## decomposition of surface-bound RuO4 to surface-bound RuO3 and O on Ru(0001) with 11.8 coadsorbed H atoms per nm², slab area 1.02 × 10⁻¹⁴ cm² per cell
harmonic transition-state theory on optB88-vdW//rev-vdW-DF2 results
remark: the same calculation in rev-vdW-DF2 missed its lab check on clean surfaces' barriers; it may split as it lands; may be too fast, as any rise to the separated fragments isn't counted
log10 of the forward rate coefficient in s⁻¹ at 200 °C: 9.4
log10 of the forward rate coefficient in s⁻¹ at 300 °C: 9.9
log10 of the forward rate coefficient in s⁻¹ at 400 °C: 10.3